We ran LDA on mercury replacing silver in AgTl2AsSe4 [P1] (site fraction 1/4) and found that its substitution energy is 0.46 eV.
We ran r2SCAN on Ta3WMo2(101) [P4/mmm] (12.1 Å thick layer) and found that its surface energy is 3.39 J/m².